According to DFT (PBEsol), CoSi2 (space group C2/m) has an E_f of -0.5 eV per atom. Measurements on CoSi2 (Fm-3m) find a formation enthalpy of -24.6 kcal/mol (298 K).
At the DFT (PBEsol) level, FeRh2In (space group Pm-3m) shows an E_f of -0.2 eV per atom.